Hg4S2SeTe [P3m1]
functional: PBEsol
E_form: -0.2 eV atom⁻¹

Hg2SeS [P-4m2], -3.6% biaxial strain in the (100) plane, other dimensions held
functional: Stillinger-Weber (force field)
elastic strain energy: 30.71 meV per atom
mean in-plane normal stress in the tension-positive convention: -5.441 GPa

copper indium telluride (CuInTe2), 2D sheet
functional: PBEsol+D3(BJ)
electron affinity χ: 3.4 eV

ordered Ba0.5Sr0.5TiO3 [P4/mmm, tetragonal], at 12 GPa
functional: LDA
volume: 11 Å³ per atom

In2SiO5 [Pnma, orthorhombic]
functional: SevenNet-0 (machine-learned potential)
E_form: -2.0 eV atom⁻¹

ZrTe2, sheet
functional: PBEsol
remark: without LO-TO splitting
ω_max(Γ): 218 cm-1

PdCo3Fe4 [Im-3m, cubic]
functional: LDA
remark: without LO-TO splitting
ω_max(Γ): 334 cm-1

ScNbPS2 [R3m]
functional: PBE
density of states N(E) averaged over approximately EF ± 0.2 eV: 0.452 states/eV per atom

FeCoNi2B4 [Cm]
functional: PBE
net spin moment: 0.2 Bohr magnetons per atom

FeNaKF4 [I4mm, tetragonal], +1% uniaxial strain along [001]
functional: PBEsol
volume: 15 Å³ per atom

AlB3N4 [Pmm2, orthorhombic]
functional: GFN1-xTB (tight binding)
remark: doubtful: it relaxed to a cell whose proportions differ from the given one's by over 8%
volume: 12 Å³ per atom

Ga2Th [I41/amd, tetragonal], +1.6% biaxial strain in the (001) plane
functional: HSEsol
calculated energy band gap: 0.0 eV
observed: unstrained Ga2Th (Cc type, tetragonal, I41/amd): band gap 0 eV (a metal, no gap)